DFT results

a molecule of O2 occupying an interstice in an amorphous oxide of In and Zn in the atomic ratio 1:5 (at a site beside a void where it rests at charge 0 as a triplet O2 molecule, with O bonded to Zn at 2.27 Å, and O bonded to Zn at 2.34 Å, Zn at 2.50 Å) was studied in r2SCAN (remark: a learned potential made the glass; not checked against measurements, and a related check on crystals missed; one site in one model), where its acceptor level (0/-) below E_c equals 0.83 eV.

Within DD-PBE0, interstitial H in non-crystalline In-Ga oxide of metal ratio In:Ga = 2:1 (avg. over sites) (remark: a learned potential made the glass; not checked against measurements; some of its traps are shallow in r2SCAN, and may ionise in a larger cell) is found to have a transition level (+/-) below E_c of -0.66 eV and a (+1/-1) charge transition level below the conduction band minimum, after any downhill hop in each charge state of -0.68 eV.

an interstitial O2 molecule in amorphous In-Ga-Zn oxide (In:Ga:Zn = 1:3:6) (at a site beside a void where it rests at charge 0 as a triplet O2 molecule, with O bonded to no metal, and O bonded to no metal) was studied in HISS (remark: a learned potential made the glass; not checked against measurements, and a related check on crystals missed; one site in one model; includes a lasting rearrangement of the glass), where its transition level (0/2-) below E_c equals 1.20 eV, its acceptor level (0/-) below E_c equals 1.31 eV and its double acceptor level (-/2-) below E_c equals 1.10 eV.

interstitial O in amorphous In-Ga-Zn oxide (In:Ga:Zn = 1:2:1) (at a site where it rests at charge 0 as a peroxide ion, with O bonded to Ga at 1.97 Å, Zn at 2.06 Å, and O bonded to In at 2.15 Å, In at 2.16 Å) was studied in HSE06 (remark: a learned potential made the glass; not checked against measurements, and a related check on crystals missed; the RPA puts such levels lower in energy; one site in one model), where its transition level (0/2-) below E_c equals 0.82 eV.